With r2SCAN, we obtain for Sr3Bi2O in Cmcm an E_f of -1.64 eV/atom.